Calculated properties

HSE06 run on Cs3HgF6 (space group P21/c) finished: sizes of the largest moments within atomic spheres (Hg) = 0.36 μB, sizes of the largest moments within atomic spheres (F) = 0.17 μB